Calculated properties

## CaCo2Ge2(101) (I4/mmm), 3.7 Å thick
optB86b-vdW results
work function φ: 4.81 eV

## B2 GaCo (Pm-3m), (110) surface, 8.2 Å film
PBEsol results
work function φ: 4.94 eV

## AuIn4(110) (Ccce), 8.5 Å thick
r2SCAN results
work function φ: 4.04 eV

## WGeSi (Cmcm), (001) surface, 11.6 Å film
PBEsol results
work function φ: 4.47 eV